Simulation summary

[hybrid DFT (HSE06)] NbO(PO₄) [No. 85]: computed Eg^dir = 5.20 eV
[r2SCAN+rVV10] BiSnTe [No. 156]: ΔEf = -0.2 eV atom⁻¹
[r2SCAN+rVV10] wurtzite ZnO, (213̄0) facet: surface energy per unit area = 1.4 J/m^2
[r2SCAN] boron-doped germanium grown at 475 °C with a dopant concentration of 10^19.15 cm⁻³: log₁₀(p/cm⁻³) = 19.15, acceptor transition level relative to the VBM = 0.00697 eV, log10 of the solubility limit in cm⁻³ = 17.02, dopant chemical potential relative to saturation = 0.408 eV
[HSE06, with the vacuum from r2SCAN+rVV10] PbMgGe₂Cl₁₄ [No. 163], (0001) facet: HSE06 ionization potential = 9.00 eV, HSE06 electron affinity of the most stable surface = 6.07 eV
[the study of doping limits (r2SCAN, against HSE06's band edges)] Ta2Pt3Se8 [Pbam]: p-type dopability limit above the valence band edge = -0.24 eV, n-type Fermi-level limit below EC = -0.53 eV
[r2SCAN+D4] ZrNF [R-3m]: volumetric mass density = 5.87 g cm⁻³, E_hull (compound itself excluded from the hull) = 36 meV atom⁻¹
[hybrid DFT (HSE06)] Na3AuS2 [R-3c]: computed Eg^dir = 3.96 eV